DFT results

According to DFT-r2SCAN, a Ga atom (bonded to 4 O; 2.19 Å from the defect) at an O vacancy (charge 0; the missing O was bonded to 3 Ga; nearest metals Ga at 1.5 Å, Ga at 1.9 Å, Ga at 2.2 Å, Ga at 3.1 Å and Zn at 3.4 Å) in amorphous Ga-Zn-O with Ga:Zn = 2:1 (remark: not checked against measurements; a learned potential made the glass; includes a lasting rearrangement of the glass; with the core hole its sign may differ) has an initial-state contribution to the Ga 1s binding energy shift from the average over Ga atoms in the defect-free film of 0.57 eV and an initial-state Ga 1s core-level binding energy shift relative to the same atom in the defect-free structure of -0.05 eV. According to DFT-r2SCAN, a Ga atom (bonded to 5 O; to 6 O without the defect; 2.36 Å from the defect) at an O vacancy (charge 0; the missing O was bonded to 1 In, 1 Ga and 2 Zn; nearest metals Zn at 1.7 Å, In at 1.7 Å, Zn at 1.8 Å, Ga at 2.4 Å and Ga at 3.6 Å) in In-Ga-Zn oxide (amorphous, 1:4:1 metal atomic ratio) (remark: not checked against measurements; a learned potential made the glass; with the core hole its sign may differ) has an initial-state contribution to the Ga 1s binding energy shift from the average over Ga atoms in the defect-free film of 0.61 eV and an initial-state Ga 1s core-level binding energy shift relative to the same atom in the defect-free structure of 0.26 eV. According to DFT-r2SCAN, a Ga atom (bonded to 4 O; 3.63 Å from the defect) at an O vacancy (charge +2; the missing O was bonded to 2 Ga and 2 Zn; nearest metals Zn at 2.1 Å, Ga at 2.5 Å, Zn at 2.5 Å, Ga at 3.3 Å and Ga at 3.3 Å) in In-Ga-Zn oxide (amorphous, 1:3:6 metal atomic ratio) (remark: not checked against measurements; a learned potential made the glass; includes a lasting rearrangement of the glass; without the cell's charged background, about 0.2 eV higher per unit of positive charge; with the core hole its sign may differ) has an initial-state contribution to the Ga 1s binding energy shift from the average over Ga atoms in the defect-free film of 0.03 eV and an initial-state Ga 1s core-level binding energy shift relative to the same atom in the defect-free structure of 0.01 eV. At the DFT-r2SCAN level, a Ga atom (bonded to 4 O; 3.86 Å from the defect) at an O vacancy holding two H (charge 0; as two H on metals; the missing O was bonded to 1 In and 2 Ga; nearest metals Ga at 1.9 Å, Ga at 2.0 Å, In at 2.5 Å, In at 3.1 Å and In at 3.3 Å) in amorphous In-Ga-O with In:Ga = 2:1 (remark: not checked against measurements; a learned potential made the glass; with the core hole its sign may differ) shows an initial-state contribution to the Ga 1s binding energy shift from the average over Ga atoms in the defect-free film of 0.18 eV and an initial-state Ga 1s core-level binding energy shift relative to the same atom in the defect-free structure of 0.15 eV. At the DFT-r2SCAN level, a Ga atom (bonded to 4 O; 3.83 Å from the defect) at interstitial H (charge +1; as a hydroxyl; nearest metals Zn at 2.3 Å, Ga at 2.5 Å, Ga at 2.6 Å, In at 2.6 Å and In at 2.9 Å) in In-Ga-Zn oxide (amorphous, 2:1:3 metal atomic ratio) (remark: not checked against measurements; a learned potential made the glass; without the cell's charged background, about 0.2 eV higher per unit of positive charge; with the core hole its sign may differ) shows an initial-state contribution to the Ga 1s binding energy shift from the average over Ga atoms in the defect-free film of 0.22 eV and an initial-state Ga 1s core-level binding energy shift relative to the same atom in the defect-free structure of 0.06 eV. At the DFT-r2SCAN level, a Ga atom (bonded to 5 O; 3.91 Å from the defect) at interstitial H (charge -1; as H on metal; nearest metals In at 1.8 Å, Ga at 1.9 Å, In at 2.5 Å, Zn at 2.6 Å and In at 3.2 Å) in In-Ga-Zn oxide (amorphous, 2:3:1 metal atomic ratio) (remark: not checked against measurements; a learned potential made the glass; usually not the lowest form at this charge; without the cell's charged background, about 0.2 eV higher per unit of positive charge; with the core hole its sign may differ) shows an initial-state contribution to the Ga 1s binding energy shift from the average over Ga atoms in the defect-free film of -0.27 eV and an initial-state Ga 1s core-level binding energy shift relative to the same atom in the defect-free structure of -0.39 eV. At the DFT-r2SCAN level, a Ga atom (bonded to 4 O; 3.48 Å from the defect) at an O vacancy holding two H (charge +2; as one H on metal and a hydroxyl; the missing O was bonded to 3 Ga; nearest metals Ga at 1.7 Å, Ga at 2.1 Å, Ga at 2.9 Å, Ga at 3.3 Å and Ga at 3.4 Å) in am-Ga2O3 (remark: not checked against measurements; a learned potential made the glass; without the cell's charged background, about 0.2 eV higher per unit of positive charge; with the core hole its sign may differ) shows an initial-state contribution to the Ga 1s binding energy shift from the average over Ga atoms in the defect-free film of -0.04 eV and an initial-state Ga 1s core-level binding energy shift relative to the same atom in the defect-free structure of 0.02 eV. According to DFT-r2SCAN, a Ga atom (bonded to 4 O; 2.78 Å from the defect) at interstitial H (charge +1; as a hydroxyl; nearest metals In at 2.4 Å, In at 2.6 Å, Ga at 2.8 Å, In at 2.8 Å and In at 3.0 Å) in amorphous In-Ga-O with In:Ga = 3:1 (remark: not checked against measurements; a learned potential made the glass; includes a lasting rearrangement of the glass; without the cell's charged background, about 0.2 eV higher per unit of positive charge; with the core hole its sign may differ) has an initial-state contribution to the Ga 1s binding energy shift from the average over Ga atoms in the defect-free film of 0.01 eV and an initial-state Ga 1s core-level binding energy shift relative to the same atom in the defect-free structure of 0.10 eV. At the DFT-r2SCAN level, a Ga atom (bonded to 4 O; 3.16 Å from the defect) at an O vacancy holding two H (charge +2; as one H on metal and a hydroxyl; the missing O was bonded to 1 In and 2 Ga; nearest metals Ga at 1.8 Å, Ga at 1.9 Å, In at 2.5 Å, Ga at 3.2 Å and Ga at 3.6 Å) in amorphous In-Ga-O with In:Ga = 1:5 (remark: not checked against measurements; a learned potential made the glass; without the cell's charged background, about 0.2 eV higher per unit of positive charge; with the core hole its sign may differ) shows an initial-state contribution to the Ga 1s binding energy shift from the average over Ga atoms in the defect-free film of -0.26 eV and an initial-state Ga 1s core-level binding energy shift relative to the same atom in the defect-free structure of 0.47 eV. At the DFT-r2SCAN level, a Ga atom (bonded to 5 O; 2.70 Å from the defect) at interstitial H (charge -1; as a hydroxyl; nearest metals Ga at 2.4 Å, Ga at 2.4 Å, Ga at 2.5 Å, Ga at 2.7 Å and In at 2.9 Å) in amorphous In-Ga-O with In:Ga = 1:2 (remark: not checked against measurements; a learned potential made the glass; metals trap two of the electrons, and in HSE06 such forms are almost never as stable as charge +1; includes a lasting rearrangement of the glass; without the cell's charged background, about 0.2 eV higher per unit of positive charge; with the core hole its sign may differ) shows an initial-state contribution to the Ga 1s binding energy shift from the average over Ga atoms in the defect-free film of 0.28 eV and an initial-state Ga 1s core-level binding energy shift relative to the same atom in the defect-free structure of 0.40 eV. According to DFT-r2SCAN, a Ga atom (bonded to 4 O; 3.47 Å from the defect) at interstitial H (charge -1; as a hydroxyl; nearest metals Ga at 2.5 Å, Ga at 2.8 Å, Ga at 2.8 Å, Ga at 2.8 Å and Zn at 3.2 Å) in amorphous Ga-Zn-O with Ga:Zn = 5:1 (remark: not checked against measurements; a learned potential made the glass; metals trap two of the electrons; without the cell's charged background, about 0.2 eV higher per unit of positive charge; with the core hole its sign may differ) has an initial-state contribution to the Ga 1s binding energy shift from the average over Ga atoms in the defect-free film of 0.32 eV and an initial-state Ga 1s core-level binding energy shift relative to the same atom in the defect-free structure of 0.14 eV. According to DFT-r2SCAN, a Ga atom (bonded to 4 O; 3.12 Å from the defect) at an O vacancy holding one H (charge -1; as H on metal; the missing O was bonded to 2 Ga and 1 Zn; nearest metals Ga at 1.4 Å, Ga at 2.0 Å, Zn at 2.0 Å, Ga at 3.3 Å and Ga at 3.5 Å) in amorphous Ga-Zn-O with Ga:Zn = 1:1 (remark: not checked against measurements; a learned potential made the glass; metals trap two of the electrons; includes a lasting rearrangement of the glass; without the cell's charged background, about 0.2 eV higher per unit of positive charge; with the core hole its sign may differ) has an initial-state contribution to the Ga 1s binding energy shift from the average over Ga atoms in the defect-free film of -0.04 eV and an initial-state Ga 1s core-level binding energy shift relative to the same atom in the defect-free structure of 0.01 eV. At the DFT-r2SCAN level, a Ga atom (with a share of the trapped electrons; neighbours O at 1.85, 1.93 and 1.94 Å; nearest metal Zn at 2.40 Å; 1.7 Å from the defect) at an O vacancy holding one H (charge -1; as H on metal; the missing O was bonded to 1 In, 1 Ga and 1 Zn; nearest metals Ga at 1.7 Å, Zn at 1.7 Å, In at 2.4 Å, Ga at 2.6 Å and In at 2.9 Å) in am-InGaZnO4 (remark: not checked against measurements; a learned potential made the glass; it may ionize in a larger cell; metals trap two of the electrons, and in HSE06 such forms are almost never as stable as charge +1; without the cell's charged background, about 0.2 eV higher per unit of positive charge; with the core hole its sign may differ) shows an initial-state contribution to the Ga 1s binding energy shift from the average over Ga atoms in the defect-free film of -0.53 eV and an initial-state Ga 1s core-level binding energy shift relative to the same atom in the defect-free structure of -0.35 eV. At the DFT-r2SCAN level, a Ga atom (bonded to 4 O; 1.55 Å from the defect) at an O vacancy (charge 0; the missing O was bonded to 2 In and 1 Ga; nearest metals Ga at 1.5 Å, In at 1.7 Å, In at 2.2 Å, Ga at 3.3 Å and Ga at 3.5 Å) in amorphous In-Ga-Zn oxide (In:Ga:Zn = 1:1:2) (remark: not checked against measurements; a learned potential made the glass; with the core hole its sign may differ) shows an initial-state contribution to the Ga 1s binding energy shift from the average over Ga atoms in the defect-free film of 0.10 eV and an initial-state Ga 1s core-level binding energy shift relative to the same atom in the defect-free structure of 0.07 eV. At the DFT-r2SCAN level, a Ga atom (bonded to 5 O; 3.77 Å from the defect) at interstitial H (charge -1; as a hydroxyl; nearest metals In at 2.6 Å, Ga at 2.6 Å, In at 2.6 Å, In at 2.6 Å and Ga at 2.9 Å) in In-Ga-Zn oxide (amorphous, 3:2:1 metal atomic ratio) (remark: not checked against measurements; a learned potential made the glass; it may ionize in a larger cell; metals trap two of the electrons, and in HSE06 such forms are almost never as stable as charge +1; without the cell's charged background, about 0.2 eV higher per unit of positive charge; with the core hole its sign may differ) shows an initial-state contribution to the Ga 1s binding energy shift from the average over Ga atoms in the defect-free film of 0.19 eV and an initial-state Ga 1s core-level binding energy shift relative to the same atom in the defect-free structure of -0.28 eV. At the DFT-r2SCAN level, a Ga atom (bonded to 4 O; 3.88 Å from the defect) at interstitial H (charge -1; as a hydroxyl; nearest metals Zn at 2.5 Å, Zn at 2.5 Å, Zn at 3.3 Å, Zn at 3.4 Å and Zn at 3.6 Å) in amorphous Ga-Zn oxide (Ga:Zn = 1:5) (remark: not checked against measurements; a learned potential made the glass; it may ionize in a larger cell; metals trap two of the electrons, and in HSE06 such forms are almost never as stable as charge +1; without the cell's charged background, about 0.2 eV higher per unit of positive charge; with the core hole its sign may differ) shows an initial-state contribution to the Ga 1s binding energy shift from the average over Ga atoms in the defect-free film of -0.26 eV and an initial-state Ga 1s core-level binding energy shift relative to the same atom in the defect-free structure of -0.10 eV.